Computed values

- SnCuHf (P-62m): DFT (PBEsol) formation energy per atom -0.27 eV/atom
- BaMgAl3 (I-4m2): HSE06 hybrid DFT formation energy per atom -0.24 eV/atom